{"compound": "hafnium zirconate", "space_group": "Pc, No. 7", "system": "yttrium on the hafnium site (Y_Hf), polar orthorhombic phase, Hf and Zr in alternate (001) planes, charge 0, spin 1/2, about C1 symmetry, nucleus: Zr with 7 O at 2.03 to 2.29 Å, 2.29 Å from the atom with the most spin", "method": "PBEsol on HSE06 geometries", "remark": "a lower, rearranged state exists; the defect's images may have set the spin's place", "quadrupole coupling eQVzz/h of ⁹¹Zr [MHz]": -33.5, "net spin on the atom (in its Voronoi cell) [electrons]": -0.004}
{"compound": "monoclinic zirconium(IV) oxide", "system": "tungsten on the zirconium site (W_Zr), charge 0, spin 1, about C1 symmetry, nucleus: Zr with 7 O at 2.05 to 2.28 Å, 3.44 Å from the atom with the most spin", "method": "PBEsol on HSE06 geometries", "remark": "not checked against measurements", "quadrupole coupling eQVzz/h of ⁹¹Zr [MHz]": -20.6}